Calculated properties

r²SCAN run on Sn3O4 in No. 14 finished: calculated Kane energy at the minimum direct band gap = 0.00 eV
r2SCAN+rVV10, from the optical spectrum run on LuNa2O2 in No. 166 finished: ωp,intra = 3.21 eV
r²SCAN run on AlBeCoTi in No. 216 finished: E_form = -0.44 eV atom⁻¹
r2SCAN, of the electrons alone, at long wavelengths run on ZrCaK2O4 in No. 12 finished: real part of the refractive index = 1.847, birefringence Δn = 0.149